Calculated properties

According to r²SCAN+rVV10//rev-vdW-DF2, the reaction cyclo[C(CH2CH3)(SiCl2)CHCHCHCH]* → (EtCp)* + SiCl2* on Si-terminated NiSi2(111) (remark: not checked against measurements) has a reaction energy (each species adsorbed separately) of 0.29 eV.
At the r²SCAN+rVV10//rev-vdW-DF2 level, CCCCC* formation from the C5* ring on Mo(110) (ring-C5: a ring of bare carbon atoms) (remark: not checked against measurements) shows a reaction energy (each species adsorbed separately) of -1.44 eV.
At the HSE06-D3(BJ)//r²SCAN+rVV10 level, the reaction O-H* + HfCl4 → O-HfCl3* + HCl at a full inhibitor layer of butylphosphonic acid (bound by BuPO3H2 + OH* → PC4H10O3* + H2O; 4.5 per nm²), less one molecule per cell, on hydroxylated m-ZrO2(-111), bridging OH coverage 4.5 nm⁻² (1.33 nm² cell) (remark: not checked against measurements; other bonds change too; the reference layer relaxed to a lower form; the separated products may be too high) shows a reaction energy (from the separated reactants to the separated products) of -0.30 eV.
According to r²SCAN+rVV10//rev-vdW-DF2, CH3CH2CH2CH* → CH3CH2CH2C* + H* on C49 TiSi2(021) (Si-terminated, a < c < b setting) (remark: not checked against measurements) has a reaction energy (each species adsorbed separately) of -0.42 eV.
At the rev-vdW-DF2 level, the reaction CH2CN* + O* → CHCN* + OH* on Ni(111) (remark: not checked against measurements) shows a reaction energy (each species adsorbed separately) of 0.35 eV.
According to RPBE//rev-vdW-DF2, Al(CH3CH(CH2)CH3)Cl* → AlCl* + CH3CH(CH2)CH3* on the Al/Ir-terminated IrAl(110) surface (remark: this method puts whole depositions too far uphill) has a reaction energy (each species adsorbed separately) of -0.15 eV.
At the rev-vdW-DF2 level, the reaction N(CH3)2* → CH3NCH2* + H* on Si-terminated tetragonal MoSi2(112) precovered with 1.6 N(CH3)2 per nm² (1.24 nm² cell) (remark: not checked against measurements) shows a reaction energy (each species adsorbed separately) of 0.33 eV.
According to r²SCAN+rVV10//rev-vdW-DF2, the surface reaction cyclo[C(CH2CH3)(SiCl)CHCHCHCH](ads) → EtCp(ads) + SiCl(ads) on Ru/Si-terminated RuSi(110) (CsCl structure) (remark: not checked against measurements) has a reaction energy (each species adsorbed separately) of 0.11 eV.
According to rev-vdW-DF2//r²SCAN+rVV10, the reaction Ti(NMe2)4 → C8H23N4Ti* + H* (by C-H scission; Ti(NMe2)4 = tetrakis(dimethylamido)titanium) at a full inhibitor layer of acetylacetone (enol) (bound by Hacac → C5H7O2* + ½ H2; 2.5 per nm²) on bare Ru(0001) slab (1.57 nm² cell) (remark: not checked against measurements; a product has no bond to the surface, and might desorb; the inhibitors move aside, over an unknown barrier) has a reaction energy (from the separated reactants to the adsorbed products) of 0.27 eV.
At the ωB97M-V//r²SCAN+rVV10 level, the reaction [C2H3O2]* + HfCp2Me2 → Me* + [C2H3O2]Hf(C5H5)2Me (HfCp2Me2 = bis(cyclopentadienyl)dimethylhafnium) at a full inhibitor layer of acetic acid (bound by AcOH + OH* → C2H3O2* + H2O; 3.4 per nm²), less one molecule per cell, on a-SiO2 slab with 4.1 surface OH per nm² (1.45 nm² cell) (remark: not checked against measurements; one patch of a glass that a learned potential made; the slab has a lower form) shows a reaction energy (from the separated reactants to the adsorbed products) of -1.91 eV and a reaction energy (from the separated reactants to the separated products) of -0.80 eV.
According to rev-vdW-DF2, the reaction CH2C(O)CHC(O)O* → CH2C(CH)O* + CO2* on Cu(111) (remark: not checked against measurements) has a reaction energy (each species adsorbed separately) of 0.71 eV.
According to rev-vdW-DF2//r²SCAN+rVV10, the reaction O-H* + HfCp2Cl2 → O-Hf(C5H5)Cl2* + CpH (HfCp2Cl2 = dichlorobis(cyclopentadienyl)hafnium) on amorphous Al2O3 with 7.2 OH per nm² (1.11 nm² cell) (remark: not checked against measurements; one patch of a glass that a learned potential made; the slab has a lower form) has a reaction energy (from the separated reactants to the adsorbed products) of -1.30 eV, a reaction energy (from the separated reactants to the separated products) of -0.80 eV and a desorption energy of the gaseous product of 0.50 eV.
According to RPBE//r²SCAN+rVV10, the etch step HCl(g) → Cl (on 1 Mg) + H (on 1 O) (HCl splitting its H-Cl bond, starting over Mg and O) on bare MgO(100) (1.41 nm² cell) (remark: not checked against measurements) has a reaction energy (from the separated reactants to the product) of -0.79 eV.
According to r²SCAN+rVV10//rev-vdW-DF2, the reaction SiN(C(CH3)(NCH(CH3)2))(CH(CH3)2)* → iPr-amd* + Si* on Co(0001) (iPr-amd: N,N'-diisopropylacetamidinate) (remark: not checked against measurements; its magnetic state may differ from rev-vdW-DF2's) has a reaction energy (each species adsorbed separately) of 0.34 eV.
At the rev-vdW-DF2 level, CF2C(O)O* → CFC(O)O* + F* on Rh(211) (remark: not checked against measurements) shows a reaction energy (each species adsorbed separately) of -0.63 eV.
According to RPBE//rev-vdW-DF2, the elementary step SiClI2* + * → SiClI* + I* on Mo3Si(110) with Si termination (remark: not checked against measurements) has a reaction energy (each species adsorbed separately) of 0.02 eV.
According to r²SCAN+rVV10//rev-vdW-DF2, AlH3Cl_ads + WCl4_ads → WHCl4_ads + AlH2Cl_ads over W(110) (remark: this method puts whole depositions too far uphill) has a reaction energy (each species adsorbed separately) of 0.14 eV.
At the RPBE//r²SCAN+rVV10 level, the ligand transfer O* + SOCl2 → O-SOCl* + Cl*, which hands Cl to a top In atom (originally bonded to 5 O) on clean In2O3(111) slab with the bixbyite structure (1.78 nm² cell) (remark: not checked against measurements; the ligand ends on another atom) shows a reaction energy (from the separated reactants to the product) of -1.15 eV and a reaction energy (from the separated reactants to the product, at the best site found) of -1.31 eV.
At the RPBE//rev-vdW-DF2 level, BH* → B* + H* on Ir(111) (remark: not checked against measurements) shows a reaction energy (each species adsorbed separately) of 0.34 eV.
At the RPBE//rev-vdW-DF2 level, the formation of Co(TMEDA)Cl* and Al(CH3)2Cl* from Co(TMEDA)Cl2* and Al(CH3)2* over Al/Co-terminated CoAl(110) (tmeda: tetramethylethylenediamine) (remark: this method puts whole depositions too far uphill; may include the slab's own magnetism) shows a reaction energy (each species adsorbed separately) of -0.66 eV.
At the r²SCAN+rVV10 level, the reaction Hacac → acac* + H* (by O-H scission, opening one of the surface's Si-N bonds; Hacac = acetylacetone (enol)) on amorphous Si3N4 with 4.3 NH2 and 4.3 NH per nm² (1.16 nm² cell) (remark: not checked against measurements; its edge-sharing tetrahedra may be unusually reactive; one patch of a glass that a learned potential made; the slab has a lower form) shows a reaction energy (from the separated reactants to the adsorbed products) of -0.75 eV.
At the r²SCAN+rVV10//rev-vdW-DF2 level, SiI3N(CH3)2* dissociation to N(CH3)2* + SiI3* on TaSi2(10-12)-Si (remark: not checked against measurements) shows a reaction energy (each species adsorbed separately) of -1.33 eV.
According to r²SCAN+rVV10//rev-vdW-DF2, the CuAl2(001) surface reaction Al(CH3)2Cl* → Al(CH3)2* + Cl* (θ phase, Al-terminated slab, 21.9 at./nm² of preadsorbed Cu) (1.46 nm² cell) (remark: this method puts whole depositions too far uphill; the surface itself rearranges; the layer rearranges into a lower form than its reference; an adsorbed state may be short-lived; it may split as it lands; the layer has a lower arrangement that the search missed; the layer is metastable) has a reaction energy (each species adsorbed separately) of -0.05 eV.
According to RPBE//rev-vdW-DF2, the reaction Al(acac)I2* → Al(acac)I* + I* on Al/Sc-terminated Al3Sc(111) (acac: acetylacetonate) (remark: this method puts whole depositions too far uphill) has a reaction energy (each species adsorbed separately) of -0.15 eV.